DFT-PBEsol predicts that F migration by the interstitial mechanism in Pt (Fm-3m) (path: the lowest for long-range travel) (remark: it may have changed its form; this method missed its lab check) has a minimum hopping barrier among orientations at ε_biaxial = -2% in the (111) plane of 0.356 eV.